Calculated properties

## CdHgSeTe in Pmm2
DFT-r2SCAN results
longest distance from Hg to its first shell of neighbours: 2.815 Å

## Cd2HgZnS4 in Pm, -3% biaxial strain in the (001) plane
DFT-r2SCAN results
longest distance from Hg to its first shell of neighbours: 2.539 Å
strain normal to the (001) plane: 3.317 %

## Hg5S3Se2 in Cm, +1.6% uniaxial strain along [010]
DFT-r2SCAN results
longest distance from Hg to its first shell of neighbours: 2.685 Å
mean transverse strain: -0.615 %

## HgGeTe in C2/m, no. 12, at 1 gigapascals
DFT-PBEsol results
longest distance from Hg to its first shell of neighbours: 3.353 Å
change in volume: -3.458 %